{"formula": "MoNbS₄", "sg": "No. 59", "xc": "rev-vdW-DF2", "calculated band gap [eV]": 0.00}